- AgLi₂PS₄ (space group I4̄2m, tetragonal), +6.75% shear deformation between [100] and [001]: optB86b-vdW calculated band-gap energy 2.05 eV